Simulation summary

1. lanthanum oxide, interstitial Mg (Mgᵢ) diffusion, hexagonal, charge state +2: RPA+ on r2SCAN's orbitals (remark: The lowest form's or the saddle's largest moves, in the smaller cell and then in HSE06, add up to over 0.8 Å, so HSE06's value is less sure; this method missed its lab check) migration barrier (within the (0 0 1) plane) 0.76 eV
2. low-temperature covellite (copper(II) sulfide), (010) face, terminated by Cu over S, 2 Cu and 4 S: r²SCAN tensile surface stress averaged over directions 0.0 N/m
3. B1 Mn2 O4 (P2₁/c): r2SCAN+U nearest neighbours (B–O) 1.35 Å, nearest neighbours (Mn–O) 1.89 Å
4. AlN, Zr migration by the vacancy mechanism, wurtzite, on Al's site, paired with a vacancy of Al, charge -2: RPA+ on HSE06's orbitals (remark: this method missed its lab check) migration barrier (in all three dimensions) 3.06 eV